DFT results

1. TiN(111) with a complete NH monolayer at the would-be N positions, C atom (in C2H6Ga; bonded to 3 H and Ga; one of 2 alike) of the adsorbed product of the step N-H* + GaMe3 → N-GaMe2* + CH4, coverage = 1.08/nm2: r2SCAN on r2SCAN+rVV10 geometries (remark: an idealized termination; the product may have lower forms; the hole is probably overscreened in this small cell) final-state partial charge on C from Bader analysis, including the charge of the core hole -1.23 e, ΔN_Bader of the adsorbate (core-hole state minus ground state, overestimates charge transfer) 0.40
2. pristine tungsten (110) substrate, C atom (in C3NiO3; bonded to O and Ni) of the adsorbed product of the step Ni(CO)4 → Ni(CO)3* + CO*, coverage = 0.88/nm2: r2SCAN on r2SCAN+rVV10 geometries (remark: the product may have lower forms) atoms-in-molecules (AIM) charge on C in the ground state 1.01 e, final-state partial charge on C from Bader analysis, including the charge of the core hole 0.38 e, ΔN_Bader of the adsorbate (core-hole state minus ground state, overestimates charge transfer) 0.96